CdMgMo₆ in P4̄m2, (2,2) superlattice | BLYP (remark: doubtful: it includes the strain energy of another functional's geometry) | formation enthalpy 0.31 eV per atom
SnCeO₄ in R3̄m, (1,1) superlattice | PBEsol | bulk elastic modulus 193 GPa
Cu₅Mn in Amm2 | LDA (remark: not the ground state; doubtful: it includes the strain energy of another functional's geometry) | formation enthalpy 0.19 eV per atom
HgCdTe₂ in P4/mmm, (3,3) superlattice | PBEsol | DOS near EF (about ±0.4 eV) 0.471 states/eV per atom
C11b AlCr₂ | PET-OMat-S (machine-learned potential) | formation enthalpy -0.13 eV per atom; vs expt.: formation enthalpy -32.7 kJ/mol (C11)
CaLaCu2Si2Ge2 in Cm, 2 + 2 superlattice | PET-OMat-S (machine-learned potential) | formation enthalpy -0.51 eV per atom
Co₂WNbTa₂Ti₂ in P4̄m2, (1,1) superlattice | r2SCAN | average volume per atom 15.1 Å³ per atom
AuYO₂ in P6₃/mmc | PBEsol | me* 0.43 mₑ
HfTiIr2 in Pmma, 4 + 4 superlattice | r2SCAN | mass density 15.76 g/cc | average nearest-neighbour interatomic distance 2.714 Å | a-axis lattice constant 4.255 Å | unit-cell parameter b 3.584 Å | cell parameter along the c axis 16.88 Å | mean bond length at the Hf site for 12-fold coordination 2.895 Å
LaYZn2As2O2 in P21/m, 2 + 2 superlattice | PBEsol | formation enthalpy -1.90 eV per atom
HgNd in Pm3̄m | r²SCAN+SOC (remark: doubtful: differences from other cells or methods may come from unequal k-meshes, smearings or other settings) | DOS near EF (about ±0.4 eV) 1.910 states/eV per atom | largest local magnetic moment (spin contribution) 3.134 μB | maximum on-site orbital magnetic moment (absolute value) 1.109 μB
tetragonal Pt₂Si | PET-OMat-S (machine-learned potential) | formation enthalpy -0.72 eV per atom; vs expt.: formation enthalpy -213 kJ/mol (298 K)